Relaxed structures from a DFT study of GeH4 adsorbed on bare Pd(111)

They can include metastable forms and reference structures, such as a clean host or a free molecule. Learned potentials proposed many of the starting structures, and made any amorphous part.

A slab (GeH4Pd64), relaxed in r2SCAN+rVV10 with the first 32 atoms held:
69
Lattice="11.0037 0 0 -5.5019 9.5295 0 0 0 24" pbc="T T F"
Pd 0 1.589 5
Pd 2.751 1.589 5
Pd 5.503 1.589 5
Pd 8.254 1.589 5
Pd -1.375 3.971 5
Pd 1.375 3.971 5
Pd 4.127 3.971 5
Pd 6.878 3.971 5
Pd -2.751 6.354 5
Pd 0 6.354 5
Pd 2.751 6.354 5
Pd 5.503 6.354 5
Pd -4.127 8.736 5
Pd -1.375 8.736 5
Pd 1.375 8.736 5
Pd 4.127 8.736 5
Pd 1.375 0.794 7.246
Pd 4.127 0.794 7.246
Pd 6.878 0.794 7.246
Pd 9.629 0.794 7.246
Pd 0 3.177 7.246
Pd 2.751 3.177 7.246
Pd 5.503 3.177 7.246
Pd 8.254 3.177 7.246
Pd -1.375 5.559 7.246
Pd 1.375 5.559 7.246
Pd 4.127 5.559 7.246
Pd 6.878 5.559 7.246
Pd -2.751 7.942 7.246
Pd 0 7.942 7.246
Pd 2.751 7.942 7.246
Pd 5.503 7.942 7.246
Pd -0.001 0.001 9.487
Pd 2.755 0.001 9.487
Pd 5.505 0.001 9.498
Pd 8.254 0.001 9.501
Pd -1.375 2.382 9.501
Pd 1.375 2.372 9.49
Pd 4.13 2.382 9.501
Pd 6.88 2.381 9.51
Pd -2.749 4.762 9.497
Pd 0 4.763 9.471
Pd 2.755 4.763 9.471
Pd 5.505 4.763 9.501
Pd -4.125 7.143 9.487
Pd 1.377 7.148 9.47
Pd -1.382 7.151 9.484
Pd 4.136 7.153 9.49
Pd -1.335 3.995 11.747
Pd 1.376 3.974 11.732
Pd 0.009 6.348 11.721
Pd 2.748 6.351 11.732
Pd -4.129 8.737 11.738
Pd 1.375 8.689 11.747
Pd 0.026 1.599 11.777
Pd 2.718 1.606 11.773
Pd 5.464 1.569 11.802
Pd 8.285 1.57 11.803
Pd 4.082 3.996 11.75
Pd 6.876 4.014 11.802
Pd -2.722 6.374 11.766
Pd 5.47 6.373 11.773
Pd -1.379 8.7 11.766
Pd 4.13 8.708 11.777
H 4.049 0.741 12.608
H 9.687 0.761 12.627
H 6.885 5.654 12.608
Ge 6.87 2.387 13.481
H 6.876 2.383 15.02

A slab (GeH4Pd64), relaxed in r2SCAN+rVV10 with the first 32 atoms held:
69
Lattice="11.0037 0 0 -5.5019 9.5295 0 0 0 24" pbc="T T F"
Pd 0 1.589 5
Pd 2.751 1.589 5
Pd 5.503 1.589 5
Pd 8.254 1.589 5
Pd -1.375 3.971 5
Pd 1.375 3.971 5
Pd 4.127 3.971 5
Pd 6.878 3.971 5
Pd -2.751 6.354 5
Pd 0 6.354 5
Pd 2.751 6.354 5
Pd 5.503 6.354 5
Pd -4.127 8.736 5
Pd -1.375 8.736 5
Pd 1.375 8.736 5
Pd 4.127 8.736 5
Pd 1.375 0.794 7.246
Pd 4.127 0.794 7.246
Pd 6.878 0.794 7.246
Pd 9.629 0.794 7.246
Pd 0 3.177 7.246
Pd 2.751 3.177 7.246
Pd 5.503 3.177 7.246
Pd 8.254 3.177 7.246
Pd -1.375 5.559 7.246
Pd 1.375 5.559 7.246
Pd 4.127 5.559 7.246
Pd 6.878 5.559 7.246
Pd -2.751 7.942 7.246
Pd 0 7.942 7.246
Pd 2.751 7.942 7.246
Pd 5.503 7.942 7.246
Pd -1.373 2.383 9.471
Pd 1.385 2.388 9.49
Pd 4.128 2.379 9.486
Pd 6.871 2.387 9.484
Pd -2.747 4.766 9.497
Pd 0.001 4.766 9.501
Pd 2.751 4.766 9.486
Pd 5.506 4.766 9.487
Pd -4.123 7.146 9.501
Pd -1.373 7.146 9.51
Pd 1.375 7.146 9.5
Pd 4.126 7.137 9.49
Pd -5.498 9.527 9.471
Pd -2.748 9.527 9.501
Pd 0.001 9.527 9.497
Pd 2.752 9.528 9.471
Pd -0.003 1.587 11.732
Pd 8.261 1.584 11.721
Pd -1.376 3.924 11.747
Pd 4.124 3.973 11.737
Pd 4.127 8.739 11.732
Pd 1.416 8.76 11.747
Pd 2.719 1.608 11.773
Pd 5.531 1.609 11.766
Pd 1.379 3.943 11.776
Pd 6.874 3.936 11.766
Pd -2.789 6.333 11.802
Pd 0.031 6.335 11.803
Pd 2.777 6.364 11.776
Pd 5.469 6.371 11.773
Pd -4.17 8.761 11.751
Pd -1.377 8.778 11.802
H 4.134 0.889 12.608
H 1.434 5.526 12.626
H 6.799 5.506 12.608
Ge -1.383 7.152 13.481
H -1.377 7.148 15.02

A slab (GeH4Pd64), relaxed in rev-vdW-DF2 with the first 32 atoms held:
69
Lattice="11.0752 0 0 -5.5376 9.5914 0 0 0 24.156" pbc="T T F"
Pd 0 1.599 5.033
Pd 2.769 1.599 5.033
Pd 5.539 1.599 5.033
Pd 8.308 1.599 5.033
Pd -1.384 3.997 5.033
Pd 1.384 3.997 5.033
Pd 4.154 3.997 5.033
Pd 6.923 3.997 5.033
Pd -2.769 6.395 5.033
Pd 0 6.395 5.033
Pd 2.769 6.395 5.033
Pd 5.539 6.395 5.033
Pd -4.154 8.793 5.033
Pd -1.384 8.793 5.033
Pd 1.384 8.793 5.033
Pd 4.154 8.793 5.033
Pd 1.384 0.799 7.293
Pd 4.154 0.799 7.293
Pd 6.923 0.799 7.293
Pd 9.692 0.799 7.293
Pd 0 3.198 7.293
Pd 2.769 3.198 7.293
Pd 5.539 3.198 7.293
Pd 8.308 3.198 7.293
Pd -1.384 5.595 7.293
Pd 1.384 5.595 7.293
Pd 4.154 5.595 7.293
Pd 6.923 5.595 7.293
Pd -2.769 7.994 7.293
Pd 0 7.994 7.293
Pd 2.769 7.994 7.293
Pd 5.539 7.994 7.293
Pd 0.002 -0.001 9.533
Pd 8.306 -0.001 9.532
Pd -1.383 2.399 9.532
Pd 1.392 2.404 9.549
Pd 4.153 2.395 9.547
Pd 6.915 2.402 9.545
Pd 2.767 4.797 9.547
Pd 5.541 4.798 9.547
Pd 4.152 7.185 9.549
Pd -2.767 4.797 9.556
Pd -0.001 4.798 9.56
Pd -4.151 7.194 9.56
Pd -1.384 7.194 9.567
Pd 1.382 7.194 9.559
Pd -2.767 9.59 9.56
Pd 0 9.589 9.556
Pd -0.005 1.599 11.805
Pd 2.736 1.621 11.844
Pd 5.563 1.622 11.838
Pd 8.312 1.596 11.797
Pd -1.389 3.952 11.817
Pd 1.385 3.971 11.848
Pd 4.148 4 11.808
Pd 6.915 3.964 11.839
Pd 2.791 6.408 11.848
Pd 5.503 6.412 11.844
Pd -4.197 8.818 11.82
Pd 1.421 8.819 11.817
Pd 4.151 8.797 11.805
Pd -2.807 6.376 11.872
Pd 0.027 6.379 11.873
Pd -1.387 8.835 11.872
H 4.159 0.883 12.691
H 6.853 5.549 12.691
H 1.434 5.567 12.707
Ge -1.395 7.2 13.579
H -1.388 7.196 15.138

A slab (GeH4Pd64), relaxed in vdW-DF2 with the first 32 atoms held:
69
Lattice="11.5682 0 0 -5.7841 10.0183 0 0 0 25.2312" pbc="T T F"
Pd 0 1.671 5.256
Pd 2.892 1.671 5.256
Pd 5.785 1.671 5.256
Pd 8.677 1.671 5.256
Pd -1.446 4.175 5.256
Pd 1.445 4.175 5.256
Pd 4.339 4.175 5.256
Pd 7.231 4.175 5.256
Pd -2.892 6.68 5.256
Pd 0 6.68 5.256
Pd 2.892 6.68 5.256
Pd 5.785 6.68 5.256
Pd -4.339 9.184 5.256
Pd -1.446 9.184 5.256
Pd 1.445 9.184 5.256
Pd 4.339 9.184 5.256
Pd 1.445 0.835 7.618
Pd 4.339 0.835 7.618
Pd 7.231 0.835 7.618
Pd 10.123 0.835 7.618
Pd 0 3.34 7.618
Pd 2.892 3.34 7.618
Pd 5.785 3.34 7.618
Pd 8.677 3.34 7.618
Pd -1.446 5.844 7.618
Pd 1.445 5.844 7.618
Pd 4.339 5.844 7.618
Pd 7.231 5.844 7.618
Pd -2.892 8.349 7.618
Pd 0 8.349 7.618
Pd 2.892 8.349 7.618
Pd 5.785 8.349 7.618
Pd 0.002 -0.001 9.949
Pd 8.675 0 9.949
Pd -1.446 2.506 9.949
Pd 1.454 2.512 9.972
Pd 4.337 2.5 9.969
Pd 7.22 2.511 9.964
Pd -2.891 5.014 9.982
Pd -0.002 5.015 9.986
Pd 2.888 5.012 9.967
Pd 5.787 5.013 9.969
Pd -4.334 7.513 9.987
Pd -1.447 7.515 9.994
Pd 1.44 7.513 9.985
Pd 4.336 7.504 9.972
Pd -2.889 10.016 9.987
Pd -0.003 10.015 9.982
Pd -0.003 1.671 12.325
Pd 8.681 1.667 12.314
Pd -1.448 4.114 12.333
Pd 4.333 4.178 12.323
Pd -4.398 9.218 12.338
Pd 1.497 9.215 12.333
Pd 4.336 9.187 12.325
Pd 2.85 1.692 12.382
Pd 5.82 1.691 12.369
Pd 1.447 4.144 12.381
Pd 7.23 4.133 12.369
Pd -2.934 6.66 12.428
Pd 0.03 6.662 12.431
Pd 2.919 6.694 12.381
Pd 5.744 6.705 12.382
Pd -1.45 9.23 12.428
H 4.342 0.962 13.137
H 7.123 5.777 13.137
H 1.519 5.802 13.162
Ge -1.459 7.522 14.149
H -1.447 7.515 15.721

A slab (GeH4Pd64), relaxed in RPBE with the first 32 atoms held:
69
Lattice="11.2557 0 0 -5.6278 9.7477 0 0 0 24.5496" pbc="T T F"
Pd 0 1.625 5.114
Pd 2.814 1.625 5.114
Pd 5.629 1.625 5.114
Pd 8.443 1.625 5.114
Pd -1.406 4.062 5.114
Pd 1.407 4.062 5.114
Pd 4.221 4.062 5.114
Pd 7.036 4.062 5.114
Pd -2.814 6.5 5.114
Pd 0 6.5 5.114
Pd 2.814 6.5 5.114
Pd 5.629 6.5 5.114
Pd -4.221 8.936 5.114
Pd -1.407 8.936 5.114
Pd 1.407 8.936 5.114
Pd 4.221 8.936 5.114
Pd 1.407 0.812 7.412
Pd 4.221 0.812 7.412
Pd 7.035 0.812 7.412
Pd 9.85 0.812 7.412
Pd 0 3.25 7.412
Pd 2.814 3.25 7.412
Pd 5.629 3.25 7.412
Pd 8.443 3.25 7.412
Pd -1.407 5.686 7.412
Pd 1.406 5.686 7.412
Pd 4.221 5.686 7.412
Pd 7.035 5.686 7.412
Pd -2.814 8.124 7.412
Pd 0 8.124 7.412
Pd 2.814 8.124 7.412
Pd 5.629 8.124 7.412
Pd 0 0.001 9.684
Pd 2.813 -0.001 9.714
Pd 8.438 0.001 9.684
Pd -1.409 2.44 9.684
Pd 1.413 2.445 9.704
Pd 4.218 2.436 9.698
Pd 7.024 2.444 9.698
Pd -2.814 4.878 9.71
Pd -0.004 4.878 9.714
Pd 2.809 4.877 9.698
Pd 5.628 4.878 9.698
Pd -4.22 7.313 9.715
Pd -1.409 7.312 9.724
Pd 1.401 7.313 9.714
Pd 4.217 7.302 9.704
Pd -0.003 9.746 9.71
Pd -0.007 1.628 11.99
Pd 2.78 1.647 12.038
Pd 5.645 1.649 12.03
Pd 8.441 1.626 11.98
Pd -1.415 4.016 12.006
Pd 1.403 4.043 12.04
Pd 7.023 4.035 12.03
Pd 4.211 4.068 11.996
Pd 2.828 6.511 12.04
Pd 5.592 6.517 12.038
Pd 4.215 8.941 11.99
Pd -4.273 8.966 12.009
Pd 1.442 8.966 12.006
Pd -2.858 6.482 12.079
Pd 0.024 6.485 12.082
Pd -1.414 8.982 12.079
H 4.222 0.907 12.848
H 6.953 5.638 12.848
H 1.458 5.657 12.865
Ge -1.423 7.321 13.782
H -1.419 7.318 15.347
